Calculations on the reaction Ru(acac)2(CO)2(g) + 6 Al(CH3CH(CH2)CH3)3(g) → RuAl6(s) + 2 CH3CCC(CH3)O(g) + 7 CH3CH(CH3)CH3(g) + 11 CH3C(CH2)CH3(g) + 2 CO(g) + H2(g) + 2 H2O(g) (acac: acetylacetonate) with rev-vdW-DF2 (remark: this method missed its lab check, putting depositions too far uphill) yield an electronic energy change of the reaction, ΔE of 6.46 eV, a ΔG_rxn (200 °C, each gas at 1 bar) of -8.14 eV, a ΔG_rxn (300 °C, each gas at 1 bar) of -10.95 eV and a ΔG_rxn (400 °C, each gas at 1 bar) of -13.72 eV.

With rev-vdW-DF2, we obtain for the net reaction Rh(CH2CHCH2)3(g) + 9HCOOH(g) = Rh(s) + 18CO(g) + (33/2)H2(g) (remark: this method missed its lab check, putting depositions too far uphill) an electronic energy change of the reaction, ΔE of 21.38 eV, a ΔG_rxn (200 °C, each gas at 1 bar) of 1.24 eV, a ΔG_rxn (300 °C, each gas at 1 bar) of -2.10 eV and a ΔG_rxn (400 °C, each gas at 1 bar) of -5.47 eV.

With rev-vdW-DF2, we obtain for the reaction TaBr5(g) + 7/3 [AlI3]2(g) + 7 H2(g) → Al3Ta(s) + 5/3 AlBr3(g) + 14 HI(g) (remark: this method missed its lab check, putting depositions too far uphill) an electronic energy change of the reaction, ΔE of 12.69 eV, a ΔG_rxn (200 °C, each gas at 1 bar) of 8.36 eV, a ΔG_rxn (300 °C, each gas at 1 bar) of 7.57 eV and a ΔG_rxn (400 °C, each gas at 1 bar) of 6.79 eV.

With r2SCAN+rVV10//rev-vdW-DF2, we obtain for the reaction NbH3Cp2(g) + 4/3 Si3H8(g) → NbSi2(s) + 2 cyclo[CH(SiH3)CHCHCHCH](g) + 23/6 H2(g) (remark: this method missed its lab check, putting depositions too far uphill) an electronic energy change of the reaction, ΔE of -0.80 eV, a ΔG_rxn (200 °C, each gas at 1 bar) of -2.82 eV, a ΔG_rxn (300 °C, each gas at 1 bar) of -3.21 eV and a ΔG_rxn (400 °C, each gas at 1 bar) of -3.59 eV.